DD-RSH-CAM gives a Re_Y center in β-YF₃ (remark: this charge state isn't settled) a shortest Re–F bond length, q = +1 of 1.94 Å, a distance of the Re atom from the lattice site, charge +1 of 0.49 Å, a shortest Re–F bond length, q = 0 of 1.98 Å, a distance of the Re atom from the lattice site, charge 0 of 0.64 Å, a shortest Re–F bond length, q = -1 of 2.38 Å and a distance of the Re atom from the lattice site, charge -1 of 0.08 Å.